First-principles data

Task: estimate the r²SCAN result for tetragonal Ti₂MoCo₄Al [P4/mmm].
Answer: modulus of rigidity 95 GPa and modulus of elasticity 242 GPa

Task: estimate the r²SCAN result for cubic AgInCr₄Se₈ [F4̄3m].
Answer: modulus of rigidity 28 GPa and modulus of elasticity 74 GPa

Task: estimate the r²SCAN result for orthorhombic Zn₂AsN₃ [Imm2].
Answer: modulus of rigidity 85 GPa and modulus of elasticity 219 GPa

Q: What does r2SCAN+U give for Li3MnAl3O7 [Cm]?
A: The modulus of rigidity is 102 GPa and the modulus of elasticity is 251 GPa.

Q: What does r²SCAN give for LiFe2Pt9 [P4/mmm]?
A: The modulus of rigidity is 95 GPa and the modulus of elasticity is 250 GPa.

Task: estimate the r²SCAN result for Ba2Nb5O9 [P4/mmm].
Answer: modulus of rigidity 116 GPa and modulus of elasticity 290 GPa

Task: estimate the GGA-PBEsol result for Ti2MoFe6 [R-3m].
Answer: modulus of rigidity 106 GPa and modulus of elasticity 273 GPa

Task: estimate the r²SCAN result for tetragonal TaReIr [I4₁/amd].
Answer: modulus of rigidity 133 GPa and modulus of elasticity 351 GPa